Calculated properties

ordered Na0.5Li0.5VO3 (C2/c)
functional: SCAN
remark: doubtful: it includes the strain energy of another functional's geometry
enthalpy of mixing ΔH_mix from the C2/c end members NaVO3 and LiVO3: -11.77 meV atom⁻¹